DFT results

When GeSi10C3 in R3m, No. 160 is calculated with rev-vdW-DF2, the N(E) within ~0.4 eV of E_F is 0.141 states/eV per atom. When Y3PtAg2 in P4/mmm, No. 123 is calculated with DFT-HSE06 (remark: doubtful: it includes the strain energy of another functional's geometry), the formation enthalpy is -0.69 eV atom⁻¹.